Calculated properties

rSCAN run on Al1 As3 Ga3 P1(010) (Cm, monoclinic), 9.9 Å slab finished: calculated bandgap energy = 1.14 eV
DFT (LDA) run on Ni, thin (111)-oriented layer, approx. thickness 14 Å, Ru instead of the outermost Ni finished: average nearest-neighbor distance ⟨d_NN⟩ = 2.422 Å, z_max − z_min of the atomic positions = 12.12 Å, nearest-neighbor distance between a substituted site and the rest of the film = 2.509 Å
DFT-r2SCAN run on Pb1 Se3 Zr1 (Cm, monoclinic) (remark: doubtful: the average over energy may be far from the value at the Fermi level itself, and can even change the other way) finished: mean density of states in a window of roughly ±0.4 eV centred on E_F = 0.184 states/eV per atom
DFT-PBE run on As1 In1, thin (110)-oriented layer, approx. thickness 11 Å, Sb instead of the outermost As finished: calculated E_g (direct) = 0.349 eV
PBE+D3(BJ) run on ordered PtS0.5Te0.5 (R3m, rhombohedral), nanosheet, 3L (remark: doubtful) finished: workfunction = 4.59 eV
PBE0@PBE run on Ga2Al3As5, (100) film, about 8 Å thick ({110} on the underlying cubic axes), with P for the outermost As finished: VBM depth below vacuum = 6.16 eV
DFT-HSE06 run on Al3 As1 P2 (Cm, monoclinic) finished: calculated largest energy gap near the Fermi level = 2.131 eV, calculated HOMO-LUMO gap = 2.131 eV
DFT-PBEsol run on Ag1 Al3 (Cmmm, orthorhombic), neutral vacant Al site (next to 2 Ag and 10 Al), calculated in a cell of 32 atoms finished: mean density of states in a window of roughly ±0.4 eV centred on E_F = 0.367 states/eV per atom
DFT-r2SCAN run on HfTiSe4 (Pc), N substituting for Se (site 3 of 4), 1 in 16 finished: a = 6.297 Å, length of lattice vector b = 6.486 Å, unit-cell parameter c = 6.632 Å, ⟨d_NN⟩ (dopant site, 3-fold coordination) = 2.000 Å, relative change in volume per atom = -0.085 %
DFT-PBE run on cubic K2SiF6 (Fm-3m), (110) surface, 11.5 Å film finished: VBM depth below vacuum = 8.10 eV
DFT-PBE run on I1 Na3 S1 (Pm-3m, cubic) finished: a = 5.319 Å, density ρ = 2.515 g/cc, average nearest-neighbor distance ⟨d_NN⟩ = 2.880 Å, mean separation ⟨d⟩ between sodium and its 2 closest neighbors = 2.660 Å
DFT-PBE run on Cd1 Te1 finished: calculated bandgap energy = 0.59 eV; vs experimental value: band gap = 1.5 eV (sphalerite, at Γ)
DFT-r2SCAN run on Hf1 N4 Ti1 Zr2 (Cmmm, orthorhombic) finished: mean density of states in a window of roughly ±0.4 eV centred on E_F = 0.377 states/eV per atom
DFT-PBEsol run on Li3 Nb1 S4 (P-43m, cubic) finished: formation energy from the elements = -1.13 eV per atom
PET-OMat-S (machine-learned potential) run on half-Heusler MnCoTe, Fe-on-Co substitution, sublattice concentration 1/8 finished: ΔE_sub = 0.38 eV
optB88-vdW run on InGa4AlP6 (P3m1), Fe substituting for Ga (site 1 of 4), 1 in 12 (remark: doubtful: it includes the strain energy of another functional's geometry) finished: ΔE_sub = 1.51 eV
RPBE run on Al1 B2 P3(11-20) (P3m1, trigonal), 6.8 Å slab finished: CBM depth below vacuum = 4.43 eV
DFT-PBEsol run on C1 Co1 Mn1 Te1(100) (Pmn21, orthorhombic), 8.8 Å slab finished: workfunction = 4.61 eV
DFT-r2SCAN run on 3R-NbSe2, nanosheet, 2L finished: mean density of states in a window of roughly ±0.2 eV centred on E_F = 0.850 states/eV per atom
DFT (LDA) run on Sb1 Sc1 Se1 Te2 (R3m, rhombohedral), I-on-Te substitution (next to 3 Sc), sublattice concentration 1/14 (remark: doubtful: it includes the strain energy of another functional's geometry) finished: ΔE_sub = -0.63 eV
PBEsol+D3(BJ) run on Ga1 La1 O3, thin (100)-oriented layer, approx. thickness 8 Å, Se instead of the outermost O finished: CBM depth below vacuum = 4.87 eV
PBE+D3(BJ) run on Bi1 Sb3 Se6 (Cm, monoclinic), neutral O in an interstitial position, calculated in a cell of 30 atoms finished: maximum host-atom displacement Δr_max = 0.523 Å
DFT-PBEsol run on Hf1 O4 Sn1 (Cmmm, orthorhombic), neutral vacant Hf site, calculated in a cell of 24 atoms finished: average displacement of first-nearest-neighbor atoms away from the defect site = 0.145 Å, maximum host-atom displacement Δr_max = 0.169 Å
PET-OMat-S (machine-learned potential) run on Mg2 Zn1(10-10) (P-62m, hexagonal), 13.9 Å slab finished: surface energy σ = 0.62 J/m²
DFT-r2SCAN run on HfZrTi2O8 (C222), neutral Hf-on-Ti antisite, 36-atom cell, from the pure elements (remark: doubtful: it includes the strain energy of another functional's geometry) finished: defect formation energy = -1.25 eV
DFT-r2SCAN run on ordered HgS0.8Te0.2 (I-4m2, tetragonal), As-on-S substitution (site 2 of 2), 25% As doping finished: a = 4.216 Å, unit-cell parameter c = 31.82 Å, ⟨d_NN⟩ (dopant site, 4-fold coordination) = 2.606 Å, relative change in volume per atom = 1.320 %
DFT-r2SCAN run on As1 Cd2 P3 Sn2 (C2, monoclinic), Al-on-Cd substitution, sublattice concentration 1/8 (remark: doubtful) finished: ΔE_sub = -0.02 eV
DFT-r2SCAN run on B12 Y1(001) (Fm-3m, cubic), 11.2 Å slab (remark: doubtful: it includes the strain energy of another functional's geometry) finished: surface energy σ = 3.86 J/m²
DFT-PBEsol run on ordered Mg0.5Zn0.5O(11-20) (R3m, rhombohedral), 4.9 Å slab finished: VBM depth below vacuum = 5.50 eV
DFT-PBEsol run on CuInO2 (P3m1), (11-20) surface, 6.9 Å film finished: VBM depth below vacuum = 4.71 eV
RPBE run on C2 Cd1 O6 Zn1 (R-3, rhombohedral) finished: E_mix (ref. CdCO3 and ZnCO3, both R-3c) = 0.528 meV/atom
DFT-r2SCAN run on Ta6CN5 (Amm2), (010) surface, 13.7 Å film finished: mean density of states in a window of roughly ±0.2 eV centred on E_F = 0.249 states/eV per atom